Relaxed structures from a DFT study of interstitial H near the interface of SiO2 on Si0.5Ge0.5(001) strained to Si

They can include metastable forms and reference structures, such as a clean host or a free molecule. Learned potentials proposed many of the starting structures, and made any amorphous part.

A periodic cell (Ge44H7O69Si89, net moment 1 μB), relaxed in r2SCAN:
209
Lattice="10.8886 0 0 0 10.8886 0 0.5626 0.159 30.5215" pbc="T T T"
O 2.855 8.167 0.13
O 8.366 2.665 0.26
Si 7.857 7.247 0.458
Si 4.401 4.164 0.609
Si 1.679 7.094 0.576
Si 3.95 9.298 0.628
Si 1.355 1.261 0.713
Si 7.267 1.551 0.78
Si 9.417 3.795 0.846
Si 9.16 9.194 0.756
Si 2.789 5.403 1.857
Ge 5.696 2.812 2.047
Si 8.256 5.487 2.026
Ge 5.599 8.18 1.981
Ge 0.133 8.255 1.956
Si 2.825 10.873 2.021
Si 8.255 10.847 2.144
Ge 0.096 2.632 2.17
Ge 4.158 6.772 3.333
Ge 4.216 1.39 3.37
Si 1.526 4.084 3.385
Ge 9.694 6.802 3.408
Si 1.482 9.555 3.436
Si 6.971 4.167 3.498
Si 6.871 9.527 3.477
Ge 9.604 1.288 3.571
Si 2.875 2.767 4.795
Ge 0.156 5.4 4.836
Si 2.839 8.179 4.778
Si 8.299 8.189 4.801
Si 8.298 2.777 4.871
Ge 5.513 5.444 4.856
Ge 0.129 10.816 4.932
Ge 5.526 10.888 4.871
Ge 1.535 1.384 6.229
Ge 1.534 6.813 6.232
Ge 6.957 6.826 6.227
Si 4.143 9.513 6.228
Ge 6.947 1.391 6.256
Si 4.168 4.083 6.256
Si 9.651 4.08 6.259
Si 9.598 9.488 6.279
Si 8.285 5.413 7.627
Ge 5.564 8.215 7.643
Si 2.826 10.858 7.636
Ge 0.144 2.747 7.668
Ge 5.566 2.771 7.667
Si 2.844 5.423 7.657
Ge 11.013 8.171 7.658
Si 8.276 10.868 7.654
Ge 4.164 1.36 9.028
Ge 9.626 6.77 9.046
Ge 9.621 1.353 9.071
Si 1.527 4.081 9.066
Si 6.97 4.096 9.065
Ge 4.189 6.81 9.066
Si 1.496 9.53 9.054
Si 6.933 9.552 9.062
Si 8.281 8.174 10.408
Si 2.871 2.747 10.458
Si 8.291 2.757 10.478
Ge 5.589 5.42 10.478
Ge 11.014 5.385 10.464
Si 2.841 8.211 10.459
Ge 11.011 10.846 10.484
Ge 5.537 10.894 10.458
Si 9.582 9.484 11.825
Ge 1.547 1.359 11.864
Ge 6.901 1.406 11.882
Si 4.208 4.074 11.875
Si 9.647 4.067 11.893
Ge 1.526 6.782 11.851
Ge 6.99 6.817 11.879
Si 4.155 9.573 11.866
Ge 10.945 8.117 13.216
Ge 5.572 8.248 13.21
Si 8.206 10.808 13.181
Ge 11.054 2.729 13.274
Si 2.896 5.416 13.261
Si 8.327 5.418 13.296
Si 2.851 10.89 13.331
Ge 5.55 2.797 13.381
Ge 9.589 1.248 14.513
Ge 4.256 6.851 14.631
Si 1.444 9.443 14.561
Si 1.579 4.078 14.66
Si 6.902 9.542 14.679
Ge 4.162 1.396 14.83
Si 7.008 4.148 14.752
Ge 9.631 6.779 14.768
Si 10.924 10.721 15.867
Si 8.362 2.659 15.977
Si 2.79 8.168 15.971
Ge 11.117 5.384 16.102
Ge 5.806 5.712 16.127
Si 8.259 8.239 16.085
Si 3.014 2.997 16.221
Ge 5.605 10.887 16.187
O 1.076 0.89 16.565
Si 10.072 3.602 17.257
Si 7.305 1.163 17.432
Si 4.225 4.601 17.363
Si 1.822 6.579 17.398
Si 3.965 9.6 17.365
Si 9.432 9.753 17.38
Si 0.802 1.996 17.719
O 2.294 2.652 17.713
Ge 6.94 7.183 17.775
O 3.06 5.633 17.915
O 8.403 10.927 17.924
H 3.05 10.549 18.06
O 5.006 3.967 18.644
H 9.651 3.989 18.615
O 6.801 2.003 18.739
O 1.111 7.211 18.72
O 9.992 8.96 18.706
Si 5.334 8.55 18.888
O 11.23 1.184 19.041
Si 6.319 3.403 19.393
O 7.543 4.476 19.415
O 9.598 6.407 19.461
Si 10.636 7.664 19.451
Si 8.014 6.026 19.649
O 5.938 9.843 19.727
O 4.757 7.52 20.038
Si 10.944 1.216 20.628
O 5.858 3.117 20.899
O 11.044 8.121 20.948
O 9.352 1.159 20.983
O 0.693 2.585 21.17
O 7.752 6.329 21.237
Si 5.653 10.4 21.228
O 4.67 0.788 21.295
O 0.722 10.758 21.252
O 3.275 2.957 21.547
Si 4.569 7.663 21.646
Si 4.738 2.339 21.759
O 7.059 10.874 21.84
O 1.605 4.958 21.889
Si 10.95 9.424 21.901
O 3.043 7.266 22
Si 8.611 0.247 22.113
Si 1.792 3.34 22.073
O 4.943 9.191 22.053
O 9.373 9.709 22.163
O 5.525 6.66 22.467
Si 7.026 6.112 22.677
Si 2.341 6.06 22.817
O 7.013 4.556 23.147
O 5.252 2.513 23.287
O 0.809 9.143 23.296
O 8.745 0.986 23.535
O 1.508 2.838 23.58
O 3.488 5.232 23.606
O 1.349 6.663 23.932
O 7.71 6.986 23.858
Si 6.237 3.502 24.116
H 1.941 3.265 24.326
Si 0.681 8.034 24.462
O 10.034 7.72 24.759
Si 8.132 1.221 25.002
O 7.248 2.578 24.974
Si 3.946 5.137 25.144
O 5.356 4.362 25.168
Si 8.588 7.213 25.198
O 7.235 10.816 25.438
O 2.762 4.27 25.84
O 4.093 6.606 25.786
O 1.384 8.571 25.795
O 9.391 1.435 25.994
O 8.693 5.796 25.993
O 7.983 8.365 26.173
O 5.47 8.856 26.211
H 2.844 10.573 26.324
Si 6.921 9.563 26.428
O 0.811 2.721 26.66
Si 4.588 7.672 26.902
Si 2.172 9.416 26.924
Si 10.206 2.248 27.122
Si 2.1 3.57 27.137
O 9.363 3.596 27.459
Si 9.019 5.185 27.458
O 3.291 8.396 27.553
O 3.222 2.61 27.79
O 5.412 4.15 27.912
O 6.966 10.162 27.939
O 10.321 5.988 28.029
O 5.466 6.833 27.987
O 1.118 9.948 28.035
O 1.727 4.711 28.205
O 5.452 1.447 28.253
O 10.414 1.217 28.358
O 7.7 5.406 28.373
Si 4.658 2.831 28.498
Si 6.102 5.467 28.593
Si 6.202 0.219 29.009
Si 0.619 5.533 29.046
Si 11.083 10.798 29.054
O 9.952 9.835 29.704
O 1.425 6.741 29.76
O 5.128 10.204 29.825
H 7.382 7.564 29.933
O 7.273 0.899 30.001
O 4.476 3.15 30.079
O 10.849 4.529 30.119
H 9.563 6.879 30.148
O 5.787 5.405 30.192
O 1.064 0.358 30.333
H 2.501 2.371 30.291

A periodic cell (Ge44H7O69Si89, charge +1), relaxed in r2SCAN:
209
Lattice="10.8886 0 0 0 10.8886 0 0.5626 0.159 30.5215" pbc="T T T"
O 2.86 8.075 0.099
O 8.332 2.644 0.195
O 8.628 8.435 0.318
Si 4.295 4.111 0.637
Si 1.685 7.029 0.595
Si 7.439 7.28 0.603
Si 3.918 9.239 0.61
Si 1.009 0.848 0.656
Si 7.244 1.535 0.746
Si 9.427 3.742 0.765
Si 9.614 9.498 1.081
Si 2.784 5.38 1.903
Si 8.296 5.47 1.913
Ge 5.645 8.198 1.902
Ge 5.659 2.765 2.011
Si 2.707 10.732 1.97
Ge 0.085 2.554 2.066
Si 8.255 0.053 2.245
Ge 0.291 8.151 2.156
Ge 4.14 1.335 3.292
Ge 4.223 6.756 3.31
Si 1.515 4.009 3.353
Si 6.999 4.139 3.421
Ge 9.655 6.741 3.42
Si 6.878 9.51 3.472
Ge 9.65 1.33 3.637
Si 1.565 9.501 3.587
Si 2.867 2.719 4.774
Ge 0.14 5.332 4.814
Ge 5.563 5.407 4.818
Si 2.951 8.129 4.834
Si 8.294 8.165 4.803
Ge 5.491 10.861 4.824
Si 8.306 2.807 4.876
Ge 0.146 10.8 4.971
Ge 6.94 1.371 6.207
Si 4.189 4.051 6.213
Ge 1.556 6.754 6.199
Ge 6.967 6.797 6.231
Ge 1.553 1.368 6.256
Si 9.654 4.069 6.293
Si 4.192 9.496 6.273
Si 9.603 9.458 6.281
Ge 5.583 2.75 7.643
Si 2.865 5.382 7.635
Si 8.301 5.411 7.646
Ge 0.155 8.137 7.634
Si 8.273 10.852 7.63
Ge 0.156 2.731 7.683
Ge 5.603 8.193 7.668
Si 2.851 10.841 7.652
Ge 4.189 1.351 9.03
Si 1.511 9.506 9.047
Ge 9.622 1.331 9.063
Si 1.549 4.065 9.069
Si 6.978 4.079 9.058
Ge 4.196 6.785 9.055
Ge 9.654 6.763 9.05
Si 6.963 9.541 9.073
Si 8.314 8.17 10.414
Si 2.893 2.736 10.459
Si 8.303 2.745 10.473
Ge 5.601 5.405 10.473
Ge 11.04 5.376 10.465
Si 2.857 8.193 10.454
Ge 11.022 10.828 10.473
Ge 5.559 10.885 10.46
Si 9.605 9.478 11.835
Ge 1.561 1.346 11.855
Ge 6.918 1.401 11.885
Si 4.225 4.066 11.879
Si 9.665 4.058 11.887
Ge 1.545 6.774 11.857
Ge 7.008 6.808 11.869
Si 4.173 9.561 11.86
Ge 10.969 8.114 13.222
Ge 5.594 8.242 13.205
Si 8.226 10.806 13.182
Ge 11.076 2.724 13.268
Si 2.917 5.412 13.264
Si 8.346 5.413 13.289
Si 2.87 10.882 13.325
Ge 5.569 2.795 13.384
Ge 9.609 1.249 14.509
Ge 4.278 6.849 14.632
Si 1.468 9.442 14.565
Si 1.598 4.075 14.66
Si 6.921 9.542 14.678
Ge 4.178 1.394 14.826
Si 7.028 4.152 14.752
Ge 9.647 6.777 14.766
Si 10.945 10.726 15.866
Si 8.387 2.664 15.971
Si 2.817 8.17 15.973
Ge 11.138 5.388 16.099
Ge 5.828 5.718 16.131
Si 8.279 8.245 16.083
Si 3.035 2.997 16.223
Ge 5.626 10.893 16.185
O 1.093 0.9 16.56
Si 10.091 3.611 17.255
Si 7.328 1.174 17.43
Si 4.247 4.603 17.367
Si 1.845 6.584 17.399
Si 3.983 9.612 17.366
Si 9.453 9.761 17.377
Si 0.819 2.004 17.717
O 2.313 2.655 17.713
Ge 6.956 7.204 17.779
O 3.079 5.633 17.914
O 8.421 10.933 17.919
H 3.061 10.566 18.043
O 5.033 3.977 18.648
H 9.661 4 18.609
O 6.835 2.023 18.735
O 1.135 7.22 18.718
O 10.017 8.973 18.703
Si 5.354 8.582 18.899
O 11.237 1.192 19.037
Si 6.352 3.422 19.392
O 7.57 4.502 19.42
O 9.623 6.425 19.466
Si 10.664 7.68 19.45
Si 8.038 6.054 19.647
O 5.948 9.882 19.737
O 4.78 7.553 20.05
Si 10.963 1.247 20.626
O 5.901 3.137 20.902
O 11.075 8.148 20.945
O 9.375 1.198 21.002
O 0.721 2.625 21.14
O 7.767 6.379 21.231
Si 5.667 10.44 21.238
O 4.684 0.829 21.319
O 0.741 10.792 21.26
O 3.306 3.025 21.516
Si 4.587 7.702 21.655
Si 4.758 2.387 21.755
O 1.603 4.996 21.922
Si 10.97 9.453 21.894
O 7.075 10.914 21.852
O 3.062 7.299 22.012
Si 8.632 0.272 22.117
Si 1.816 3.374 22.052
O 4.957 9.231 22.065
O 9.39 9.731 22.153
O 5.546 6.707 22.486
Si 7.052 6.165 22.672
Si 2.364 6.095 22.833
O 7.051 4.607 23.141
O 5.253 2.587 23.291
O 0.818 9.173 23.298
O 1.551 2.824 23.547
O 8.776 0.984 23.559
O 3.521 5.253 23.597
O 7.738 7.038 23.858
O 1.412 6.715 23.983
Si 6.264 3.56 24.103
H 2.025 3.213 24.288
Si 0.704 8.079 24.474
O 10.067 7.736 24.788
Si 8.107 1.24 24.994
O 7.271 2.622 24.954
Si 3.974 5.146 25.131
O 5.416 4.434 25.177
Si 8.598 7.278 25.202
O 7.162 10.861 25.406
O 2.829 4.214 25.804
O 4.043 6.606 25.806
O 1.356 8.675 25.821
O 8.669 5.885 26.042
O 9.322 1.418 26.063
O 8.006 8.457 26.161
O 5.47 8.821 26.186
H 2.929 10.617 26.272
Si 6.883 9.601 26.392
O 0.743 2.799 26.507
Si 4.571 7.668 26.9
Si 2.236 9.489 26.898
Si 10.183 2.33 27.069
Si 2.017 3.625 27.058
O 9.36 3.668 27.437
Si 8.92 5.229 27.492
O 3.3 8.44 27.551
O 3.002 2.619 27.858
O 6.877 10.224 27.899
O 5.178 4.129 27.964
O 1.579 4.861 28
O 5.398 6.819 28.016
O 1.278 10.098 28.082
O 10.107 6.074 28.246
O 7.539 5.278 28.324
O 10.523 1.376 28.362
O 5.292 1.469 28.371
Si 4.431 2.82 28.579
Si 5.96 5.412 28.596
H 9.69 9.872 28.59
Si 10.855 10.735 28.755
Si 6.118 0.226 29.013
Si 0.542 5.545 29.032
H 2.026 1.457 29.849
O 1.338 6.716 29.825
H 7.571 7.143 29.755
O 5.078 10.167 29.817
O 7.253 0.841 29.989
O 10.919 4.402 30.047
O 4.165 3.148 30.155
O 5.694 5.333 30.205
O 11.141 10.733 30.472

A periodic cell (Ge44H7O69Si89, charge +1), relaxed in r2SCAN:
209
Lattice="10.8886 0 0 0 10.8886 0 0.5626 0.159 30.5215" pbc="T T T"
O 2.832 8.192 0.106
O 8.41 2.656 0.23
Si 4.4 4.141 0.625
Si 1.677 7.104 0.578
Si 3.938 9.325 0.622
Si 1.343 1.259 0.73
Si 7.29 1.553 0.763
Si 7.473 7.326 0.792
Si 9.442 3.792 0.861
Si 9.094 9.081 0.851
Si 2.777 5.383 1.839
Si 8.294 5.482 2.025
Ge 0.135 8.219 1.996
Ge 5.592 8.219 1.956
Si 2.822 10.877 2.012
Ge 5.722 2.804 2.051
Ge 0.085 2.619 2.187
Si 8.246 10.836 2.158
Ge 4.172 6.754 3.305
Ge 4.222 1.391 3.369
Si 1.521 4.079 3.391
Si 1.489 9.559 3.442
Si 7.005 4.154 3.498
Ge 9.698 6.778 3.452
Si 6.847 9.547 3.504
Ge 9.606 1.264 3.587
Si 2.881 2.768 4.789
Ge 5.532 5.433 4.839
Si 2.862 8.17 4.753
Si 8.29 8.191 4.805
Si 8.307 2.763 4.879
Ge 0.166 5.386 4.864
Ge 0.139 10.806 4.944
Ge 5.515 10.897 4.893
Ge 1.544 1.386 6.231
Si 4.181 4.08 6.248
Ge 1.558 6.813 6.226
Ge 6.957 6.822 6.23
Si 4.14 9.504 6.232
Ge 6.952 1.39 6.266
Si 9.656 4.063 6.274
Si 9.601 9.48 6.282
Si 8.288 5.408 7.627
Ge 5.567 8.212 7.645
Si 2.827 10.852 7.636
Ge 0.154 2.739 7.677
Ge 5.572 2.772 7.669
Si 2.861 5.42 7.653
Ge 11.026 8.165 7.652
Si 8.283 10.862 7.656
Ge 4.171 1.354 9.025
Ge 9.638 6.763 9.041
Ge 9.629 1.344 9.075
Si 1.54 4.08 9.064
Si 6.975 4.094 9.068
Ge 4.197 6.805 9.069
Si 1.499 9.527 9.054
Si 6.941 9.546 9.063
Si 8.292 8.168 10.403
Si 2.88 2.743 10.455
Si 8.299 2.754 10.477
Ge 5.597 5.417 10.482
Ge 11.025 5.381 10.461
Si 2.847 8.209 10.456
Ge 11.017 10.84 10.488
Ge 5.546 10.891 10.456
Ge 1.534 6.78 11.848
Si 9.588 9.478 11.826
Ge 1.555 1.356 11.862
Ge 6.909 1.403 11.88
Si 4.217 4.068 11.874
Si 9.657 4.063 11.889
Ge 7.002 6.814 11.877
Si 4.164 9.57 11.861
Ge 10.955 8.114 13.214
Ge 5.582 8.246 13.204
Si 8.213 10.805 13.18
Ge 11.063 2.726 13.271
Si 2.905 5.413 13.255
Si 8.338 5.413 13.292
Si 2.861 10.887 13.327
Ge 5.559 2.792 13.38
Ge 9.598 1.246 14.509
Ge 4.266 6.849 14.624
Si 1.455 9.44 14.557
Si 1.588 4.076 14.653
Si 7.019 4.145 14.748
Si 6.909 9.54 14.678
Ge 4.172 1.389 14.828
Ge 9.642 6.774 14.763
Si 10.935 10.719 15.863
Si 8.371 2.655 15.975
Si 2.801 8.164 15.966
Ge 11.126 5.38 16.097
Ge 5.817 5.711 16.118
Si 8.271 8.238 16.078
Si 3.026 2.996 16.21
Ge 5.612 10.881 16.19
O 1.089 0.885 16.563
Si 10.081 3.6 17.252
Si 7.315 1.159 17.431
Si 4.237 4.599 17.353
Si 1.835 6.574 17.39
Si 3.972 9.59 17.369
Si 9.442 9.752 17.373
Si 0.817 2 17.707
O 2.308 2.655 17.703
Ge 6.952 7.182 17.766
O 3.074 5.631 17.911
O 8.415 10.924 17.924
H 3.058 10.539 18.067
O 5.019 3.963 18.632
H 9.668 3.982 18.614
O 6.813 1.996 18.742
O 1.125 7.204 18.715
O 10.003 8.957 18.7
Si 5.351 8.546 18.89
O 0.363 1.198 19.04
Si 6.33 3.402 19.382
O 7.555 4.473 19.414
Si 10.648 7.658 19.436
O 9.609 6.402 19.462
Si 8.023 6.025 19.636
O 5.943 9.852 19.724
O 4.808 7.516 20.061
Si 10.939 1.236 20.617
O 5.861 3.128 20.892
O 11.057 8.12 20.937
O 9.342 1.18 20.954
O 0.676 2.604 21.181
O 7.754 6.333 21.227
Si 5.639 10.426 21.211
O 4.643 0.806 21.271
O 0.703 10.776 21.257
O 3.267 2.991 21.525
Si 4.725 2.356 21.732
Si 4.603 7.683 21.661
O 7.033 10.93 21.835
O 1.593 4.979 21.916
Si 10.918 9.433 21.863
O 3.076 7.273 22.011
Si 8.597 0.259 22.068
Si 1.786 3.355 22.068
O 4.942 9.222 22.057
O 9.334 9.704 22.094
O 5.565 6.715 22.527
Si 7.057 6.119 22.674
Si 2.365 6.073 22.819
O 7.017 4.56 23.139
O 5.229 2.526 23.27
O 0.735 9.157 23.289
O 8.775 0.964 23.509
O 1.528 2.84 23.581
O 3.504 5.23 23.607
O 7.805 6.953 23.857
O 1.403 6.702 23.959
Si 6.236 3.496 24.087
H 1.989 3.265 24.31
Si 0.689 8.054 24.448
O 7.244 2.555 24.936
O 10.094 7.697 24.899
Si 8.139 1.21 24.958
Si 3.97 5.123 25.135
O 5.378 4.352 25.169
Si 8.618 7.178 25.229
O 7.271 10.794 25.421
O 1.436 8.692 25.746
O 2.786 4.267 25.847
O 4.113 6.595 25.787
O 9.394 1.454 25.959
O 8.71 5.758 26.031
O 7.976 8.329 26.189
O 5.475 8.866 26.204
Si 6.942 9.558 26.418
O 0.829 2.715 26.667
H 2.611 10.747 26.739
Si 4.644 7.648 26.883
Si 2.203 9.363 26.96
Si 10.228 2.223 27.085
Si 2.103 3.593 27.139
O 9.419 3.563 27.523
Si 9.007 5.144 27.498
O 3.327 8.375 27.544
O 3.185 2.618 27.83
O 5.354 4.153 27.914
O 6.974 10.168 27.926
O 5.506 6.831 27.985
O 10.242 6.014 28.137
O 10.481 1.048 28.223
O 5.436 1.444 28.236
O 1.698 4.773 28.164
O 1.036 9.524 28.267
O 7.673 5.316 28.386
Si 4.637 2.82 28.515
Si 6.081 5.439 28.603
H 0.942 8.663 28.746
Si 6.206 0.227 28.996
Si 0.61 5.559 29.061
Si 10.966 10.752 29.172
O 1.365 6.868 29.701
O 9.869 9.755 29.766
O 5.127 10.211 29.806
H 7.783 7.29 29.866
O 7.292 0.915 29.968
O 4.48 3.118 30.098
O 10.934 4.56 30.177
O 5.759 5.4 30.195
O 1.045 0.326 30.332
H 2.457 2.33 30.25

A periodic cell (Ge44H7O69Si89, charge +1), relaxed in r2SCAN:
209
Lattice="10.8886 0 0 0 10.8886 0 0.5626 0.159 30.5215" pbc="T T T"
O 8.521 8.252 0.036
O 2.871 8.162 0.101
H 2.075 2.587 0.176
O 8.362 2.682 0.195
Si 4.422 4.088 0.616
Si 1.711 7.076 0.559
Si 3.912 9.351 0.589
Si 9.612 9.571 0.596
Si 7.26 1.567 0.719
Si 7.221 7.095 0.671
Si 1.447 1.41 0.771
Si 9.451 3.754 0.819
Si 2.796 5.353 1.818
Ge 5.584 8.256 1.927
Si 2.843 0.02 2.015
Si 8.312 5.461 1.976
Ge 0.236 8.291 1.964
Ge 5.743 2.802 2.067
Si 8.306 10.873 2.063
Ge 0.04 2.605 2.215
Ge 4.193 6.733 3.28
Ge 4.249 1.396 3.377
Si 1.522 4.074 3.369
Ge 9.698 6.854 3.352
Si 6.937 9.536 3.424
Si 7.035 4.153 3.492
Si 1.552 9.585 3.461
Ge 9.593 1.254 3.607
Si 2.907 8.168 4.745
Si 2.888 2.773 4.781
Ge 0.165 5.427 4.789
Ge 5.562 5.441 4.824
Si 8.32 8.198 4.784
Ge 5.583 10.888 4.836
Si 8.318 2.768 4.891
Ge 0.157 10.806 4.941
Ge 1.558 1.395 6.224
Si 4.195 4.088 6.23
Si 9.682 4.095 6.241
Ge 1.563 6.82 6.194
Ge 6.981 6.832 6.213
Si 4.196 9.51 6.202
Ge 6.963 1.388 6.264
Si 9.622 9.483 6.277
Si 2.867 5.428 7.629
Si 8.309 5.415 7.611
Ge 0.156 8.165 7.643
Ge 5.594 8.219 7.637
Si 2.86 10.854 7.607
Si 8.301 10.867 7.649
Ge 0.171 2.764 7.658
Ge 5.576 2.772 7.657
Ge 4.179 1.357 9.019
Si 6.988 4.098 9.049
Ge 4.206 6.812 9.05
Ge 9.653 6.767 9.034
Si 1.525 9.533 9.034
Ge 9.645 1.362 9.059
Si 1.556 4.091 9.056
Si 6.961 9.553 9.06
Si 2.889 2.748 10.448
Si 2.86 8.213 10.447
Si 8.307 8.172 10.399
Si 8.308 2.76 10.468
Ge 5.606 5.42 10.464
Ge 11.038 5.386 10.457
Ge 5.557 10.895 10.45
Ge 11.037 10.851 10.466
Ge 1.544 6.787 11.846
Si 9.605 9.489 11.814
Ge 1.564 1.362 11.857
Ge 6.917 1.409 11.876
Si 4.226 4.074 11.866
Si 9.665 4.068 11.884
Ge 7.007 6.818 11.867
Si 4.173 9.573 11.857
Ge 10.962 8.124 13.212
Ge 5.587 8.246 13.202
Si 8.222 10.807 13.172
Ge 11.068 2.728 13.268
Si 2.913 5.416 13.254
Si 8.341 5.418 13.286
Si 2.868 10.891 13.324
Ge 5.561 2.797 13.377
Ge 9.603 1.248 14.505
Ge 4.27 6.851 14.629
Si 1.462 9.448 14.56
Si 1.594 4.078 14.653
Si 7.02 4.151 14.745
Si 6.917 9.54 14.674
Ge 4.173 1.395 14.829
Ge 9.641 6.783 14.76
Si 10.932 10.72 15.867
Si 8.372 2.659 15.966
Si 2.805 8.169 15.971
Ge 11.129 5.387 16.088
Ge 5.816 5.708 16.126
Si 8.262 8.233 16.088
Si 3.018 2.993 16.225
Ge 5.617 10.884 16.183
O 1.073 0.892 16.574
Si 10.075 3.614 17.244
Si 7.316 1.165 17.426
Si 4.232 4.597 17.364
Si 1.83 6.58 17.396
Si 3.979 9.598 17.37
Si 9.438 9.749 17.377
Si 0.795 2.004 17.722
O 2.291 2.654 17.713
Ge 6.942 7.178 17.787
O 3.069 5.634 17.909
O 8.412 10.927 17.917
H 3.06 10.556 18.047
O 5.017 3.971 18.646
H 9.64 4.013 18.593
O 6.811 2.005 18.73
O 1.112 7.203 18.717
O 9.997 8.956 18.703
Si 5.333 8.546 18.911
O 11.201 1.203 19.044
Si 6.323 3.397 19.399
O 7.547 4.47 19.443
O 9.6 6.41 19.482
Si 10.642 7.664 19.453
Si 8.018 6.022 19.666
O 5.936 9.837 19.755
O 4.749 7.517 20.06
Si 10.917 1.236 20.632
O 5.846 3.09 20.897
O 11.059 8.134 20.945
O 9.329 1.175 21.01
O 0.66 2.612 21.166
O 4.642 0.773 21.314
O 7.748 6.328 21.255
Si 5.641 10.395 21.253
O 0.705 10.781 21.253
O 3.252 2.97 21.52
Si 4.706 2.333 21.749
Si 4.564 7.652 21.669
O 1.576 4.967 21.921
Si 10.943 9.44 21.892
O 7.038 10.89 21.874
O 3.039 7.261 22.038
Si 8.598 0.244 22.13
Si 1.773 3.345 22.067
O 4.948 9.178 22.083
O 9.36 9.705 22.147
O 5.516 6.639 22.49
Si 7.017 6.084 22.684
Si 2.312 6.067 22.85
O 7.008 4.521 23.136
O 5.193 2.525 23.288
O 0.795 9.169 23.298
O 8.749 0.944 23.577
O 1.507 2.811 23.569
O 3.438 5.221 23.652
O 7.699 6.924 23.897
O 1.32 6.691 23.962
Si 6.208 3.488 24.105
H 2.014 3.174 24.302
Si 0.651 8.07 24.465
O 9.996 7.783 24.767
Si 8.081 1.186 25.017
O 7.194 2.539 24.968
O 5.364 4.383 25.165
Si 3.916 5.086 25.175
Si 8.584 7.197 25.215
O 7.182 10.769 25.433
O 1.325 8.618 25.817
O 2.795 4.11 25.85
O 3.993 6.543 25.865
O 8.802 5.802 26.037
O 9.29 1.418 26.072
O 7.917 8.308 26.207
O 5.394 8.827 26.233
Si 6.859 9.521 26.42
H 2.655 10.646 26.573
O 0.77 2.601 26.718
Si 4.497 7.655 26.927
Si 2.046 9.393 27.03
Si 2.025 3.527 27.142
Si 10.151 2.189 27.187
O 9.411 3.601 27.539
Si 8.967 5.162 27.509
O 3.206 8.383 27.591
O 5.211 4.162 27.886
O 6.937 10.132 27.937
O 3.073 2.622 27.98
O 1.554 4.807 28.011
O 5.383 6.841 28.031
O 5.401 1.434 28.14
O 0.928 9.762 28.181
O 7.552 5.296 28.269
O 10.098 6.049 28.328
O 10.3 1.122 28.425
Si 4.59 2.788 28.5
Si 5.976 5.431 28.558
Si 6.159 0.241 28.949
Si 0.574 5.524 29.064
Si 11.151 10.849 29.198
H 9.319 8.091 29.669
O 1.386 6.734 29.776
H 7.437 6.993 29.8
O 5.079 10.252 29.785
O 7.234 0.936 29.937
O 1.439 0.683 30.032
O 4.635 3.01 30.102
O 10.992 4.425 30.143
O 5.742 5.359 30.176
